Simulation summary

PBEsol on r2SCAN+rVV10 geometries gives a free-standing (-101) film of 8 cation layers cut from monoclinic (P21/c) HfO2 (with 1 × (O replaced by NH) on each face per 35 Å² cell) (remark: not checked against measurements) a surface formation energy (mean of both faces, relative to the crystal and free NH3 and H2O at 0 K) of 1.91 J/m^2, an energy with respect to the bulk monoclinic (P21/c) phase and isolated NH3 and H2O molecules at 0 K of 517.2 meV per cation and an E(products) − E(reactants) per O replaced by NH when the bare slab reacts with NH3 and liberates H2O of 0.900 eV. HSE06 on r2SCAN+rVV10 geometries predicts that an unsupported 2-cation-layer ZrO2 (111) slab cleaved from the monoclinic P21/c phase (clean surface) (remark: not checked against measurements) has a surface formation energy (mean of both faces) of 1.22 J/m^2, an energy above the bulk monoclinic (P21/c) polymorph of 941.3 meV per cation and an absolute vacuum-level difference between the two surfaces of 0.00 eV. PBEsol on r2SCAN+rVV10 geometries predicts that an unsupported 4-cation-layer Hf0.5Zr0.5O2 (-111) slab cleaved from the monoclinic P21/c phase (Hf planes alternating with Zr planes, no capping or adsorbates) (remark: not checked against measurements) has a surface formation energy (mean of both faces) of 1.13 J/m^2, an energy above the bulk monoclinic (P21/c) polymorph of 386.3 meV per cation and an absolute vacuum-level difference between the two surfaces of 0.01 eV.